Calculated properties

With r2SCAN, with the LDA for the positron, we obtain for AgF3Ni in Pnma a positron lifetime in the perfect crystal of 138 ps.